DFT results

formula; symmetry; method; modulus of rigidity (G) [GPa]; elastic modulus (E) [GPa]
WPt3; I4/mmm; r²SCAN; 122; 324